Q: What does r²SCAN give for TaMn12 [Fmm2]?
A: The unsigned on-site spin magnetic moment (Ta, w/ SOC) is 0.19 μB and the net spin moment with SOC is 2.54 μB per formula unit.

Q: What does r²SCAN+rVV10 give for TlCsGeI$_{4}$ [I4mm]?
A: The cesium 5p occupation number per atom is 6.0, the DOS-weighted average of E − E$_{VBM}$ over occupied Cs 5p states is -8.36 eV, the thallium 6s occupation number per atom is 2.0, the DOS-weighted average of E − E$_{VBM}$ over occupied Tl 6s states is -5.28 eV, the thallium 6p occupation number per atom is 0.8 and the germanium 4s occupation number per atom is 1.9.

Q: What does r²SCAN+rVV10 shifted to the HSE06 gap give for Rb2KTl3Cl6 [No. 12]?
A: The long-wavelength index of refraction is 1.79, the ε$_{∞}$ is 3.22, the index of refraction n for 589 nm light is 1.84, the optical anisotropy Δn in the long-wavelength limit is 0.001, the 589 nm birefringence is 0.001 and the Abbe coefficient is 27.

Q: What does r²SCAN give for Os3Be17 [Im-3]?
A: The DOS at the Fermi level (SOC included) is 0.14 per eV per atom and the SOC-corrected cohesive energy is 4.68 eV per atom.

Q: What does r²SCAN+U give for NaZr2TiF11 [C2/m]?
A: The slope of E$_{g}$ versus pressure is -59.1 meV/GPa, the calculated band gap volume deformation potential is 4.01 eV, the calculated hydrostatic deformation potential of the lowest direct gap (dE/d ln V) is 3.96 eV, the d ln M/d ln V is -0.02 and the bulk modulus B is 67.9 GPa.

Task: estimate the r²SCAN result for Ti$_{2}$YSr$_{3}$O$_{9}$ [P$\bar{3}$m1].
Answer: ΔH$_{f}$ -3.26 eV per atom

Task: estimate the r²SCAN result for 121Sb Mössbauer spectroscopy of Sn$_{3}$Au$_{4}$Sr$_{2}$Sb [P$\bar{4}$m2].
Answer: isomer shift (IS) at the Sb site relative to InSb -1.89 mm/s, Sb quadrupole interaction eQV_zz 5.17 mm/s, EFG V$_{zz}$ (Sb) -11.8 ×10²¹ V/m² and Sb quadrupolar asymmetry parameter η$_{Q}$ 0.00

Task: estimate the r²SCAN+rVV10 result for GaInZnTe$_{4}$ [I$\bar{4}$].
Answer: energy above the hull (EAH) 4 meV atom⁻¹, cohesive energy E$_{c}$ 2.94 eV per atom, ρ 5.64 g/cc and SOC-corrected formation energy -0.449 eV per atom